DFT results

4H-silicon carbide (P6_3mc), defect pair of substitutional arsenic on the silicon site and a vacant silicon site (As_Si–Va_Si), in its lowest form at each charge by DD-r2SCAN (remark: the spin is unsure; not checked against measurements) → lowest principal value of the defect elastic dipole, q = -1, Fermi energy at the valence-band maximum (expansion positive) 4.3 eV, middle of the three eigenvalues of the elastic dipole P, charge state q = -1, Fermi level pinned at the VBM, P > 0 for expansion 5.7 eV, P1 in the -1 charge state for EF = Ev (elastic dipole principal values ordered P1 ≥ P2 ≥ P3, positive for dilatation of the crystal) 11.6 eV
θ-alumina (C2/m), defect pair of substitutional nitrogen on the oxygen site and a hydrogen interstitial (N_O–H_i), in its lowest form at each charge by DD-r2SCAN (remark: not checked against measurements) → P_min (q = 0), lowest principal value of the elastic dipole tensor Pij (P > 0 for expansion) 2.7 eV, second-largest principal component of the elastic dipole tensor for charge state 0 (positive if the defect expands the lattice) 4.6 eV, P1 in the 0 charge state (elastic dipole principal values ordered P1 ≥ P2 ≥ P3, positive for dilatation of the crystal) 7.4 eV